Formula; System; Functional; Remark; Result
sinoite (Si2N2O); F substituting for O neighboring an O monovacancy, charge +1, C1 but nearly Cs symmetry, atom: the defect's F, with 2 Si as neighbours; RPBE at r²SCAN's lattice; -; single-atom (Einstein) wavenumber (stiffest axis, with all other atoms held) 446 cm-1
clean p(2×2) Ge(100) with tilted (buckled) surface dimers and adsorbed HCOOH; coverage 0.78 per nm², intact; ωB97M-V//r²SCAN+rVV10; the same calculation in r2SCAN+rVV10 missed its lab check; adsorption energy (negative if bound) -0.91 eV